Computed values

We ran HSE06-D3(BJ)//r²SCAN+rVV10 on the reaction [C4H10O3P]* + Mo(cht)(CO)3 → [C4H10O3P]Mo(cht)(CO)2* + CO (Mo(cht)(CO)3 = tricarbonyl(cycloheptatriene)molybdenum) at a full inhibitor layer of butylphosphonic acid (bound by BuPO3H2 + OH* → PC4H10O3* + H2O; 3.4 per nm²) on amorphous SiO₂ with 4.1 OH/nm² (1.45 nm² surface unit cell) (remark: not checked against measurements; one patch of a glass that a learned potential made; the slab has a lower form) and found that its reaction energy to the adsorbed products, relative to the separated reactants is 0.64 eV.
When the hcp Ru(0001) / Mo-terminated A15 Mo3Al(001) junction (listed from the bottom up, matched at 15:4 surface cells, strained by up to 1.7%, each crystal's close-packed rows turned from the last one's by 14°) is calculated with r²SCAN (remark: this method missed its lab check; an idealized interface; it has moments that may be an artifact; a lower structure may exist), the work of adhesion between lower Ru and upper Mo₃Al is 4.82 J m-2.
When the 2nd intermediate in Si-O cleavage with HF₂⁻(aq) as the etching species and the SiF₃-OSiF₃ cluster standing in for SiO₂ (3 further explicit waters, etchant at 1 mol/L, associative path; at this point: adduct) is calculated with B3LYP-D4/C-PCM, the distance between the central Si and the leaving O is 1.752 angstrom.
We ran r²SCAN on an O atom (bonded to 1 In, 1 Ga and 1 Zn; 2.72 Å from the defect) at an O vacancy holding one H (charge -1; as H on metal; the missing O was bonded to 2 In and 1 Zn; nearest metals In at 2.0 Å, Zn at 2.3 Å, In at 2.5 Å, Ga at 2.8 Å and Ga at 3.4 Å) in amorphous 3:2:1 indium-gallium-zinc oxide (remark: such values missed their lab check; a learned potential made the glass; it may ionize in a larger cell; metals trap two of the electrons, and in HSE06 such forms are almost never as stable as charge +1) and found that its C_Q(¹⁷O) is 4.59 MHz and its η_Q is 0.61.